($\bar{1}$11) facet of monoclinic HfO$_{2}$ bearing 2.3 terminal and 2.3 bridging hydroxyl (OH) groups per square nanometer, bis(ethylcyclopentadienyl)ruthenium adsorbed, 1.31 nm² supercell by r2SCAN+rVV10 -> shortest distance from the molecule's C to the surface's Hf 2.87 Å, net Bader charge of the adsorbed molecule 0.04 e